According to r²SCAN+rVV10, a single Pt atom adsorbed on Ru(0001) at a biaxial strain of −3% has a shortest adatom–Ru bond length at the saddle point of the hop with the lowest activation energy of 2.48 angstrom, a height above the topmost atom of the clean surface at the saddle point of the lowest-barrier hop of 2.07 angstrom, a q_Bader(TS), lowest-barrier hop of -0.37 e and a magnitude of the adatom's Hirshfeld spin moment at the transition state of the lowest-barrier hop of 0.00 μ_B.